| Compound | Space group | Method | Debye characteristic temperature from elastic data [K] |
|---|---|---|---|
| VW2MoC4 | Pmm2, #25 | r²SCAN | 678.6 |
| TaNbRu2 | P4/mmm, #123 | GGA-PBEsol | 353.1 |
| Na2IF | P4/mmm | GGA-PBEsol | 215.1 |
| CsNaI2 | P4/mmm, #123 | GGA-PBEsol | 111.7 |
| RhNiAl2 | P4/mmm, #123 | GGA-PBE | 473.4 |
| Ta2AlB6 | R-3m, #166 | PET-OMAD-S (machine-learned potential) | 660.0 |
| Hf3NbB8 | P6/mmm | PET-OMAD-S (machine-learned potential) | 685.8 |
| In3P2As | I-4m2 | GGA-PBEsol | 273.3 |
| hydrophilite (calcium chloride) | - | LDA | 247.3 |
| dinickel silicide | I4/mmm, #139 | GGA-PBEsol | 397.7 |
| CuAl3 | I4/mmm, #139 | GGA-PBEsol | 406.1 |
| Na4HCl3 | Pm-3m, #221 | GGA-PBE | 326.5 |
| Cd2HgS3 | Imm2, #44 | GGA-PBEsol | 196.7 |
| MgTe | Cmc21 | PET-OMAD-S (machine-learned potential) | 181.1 |
| Al4P3N | R3m, #160 | GGA-PBEsol | 535.9 |
| HfNbSi2 | R-3m, #166 | GGA-PBEsol | 349.6 |